## ScBiSe<sub>3</sub> (space group R3m, #160)
HSE06 results
electronic permittivity: 9.94
refractive index: 3.15
birefringence: 0.536
reflectance below the gap: 0.269
electronic polarisability: 23.6 Å³ per formula unit

## double perovskite MoCoBa<sub>2</sub>O<sub>6</sub>
HSE06 results
electronic permittivity: 4.94
refractive index: 2.22
birefringence: 0.000
reflectance below the gap: 0.144
electronic polarisability: 18.0 Å³ per formula unit

## NaSi (space group C2/c)
r2SCAN results
electronic permittivity: 7.69
ionic permittivity: 6.63
refractive index: 2.77
birefringence: 0.101
reflectance below the gap: 0.221
electronic polarisability: 7.81 Å³ per formula unit

## cubic Cr<sub>3</sub>B<sub>7</sub>O<sub>13</sub>Br boracite
r²SCAN+U and HSE06 results
electronic permittivity: 3.37
ionic permittivity: 5.84
refractive index: 1.83
birefringence: 0.000
reflectance below the gap: 0.087
electronic polarisability: 23.6 Å³ per formula unit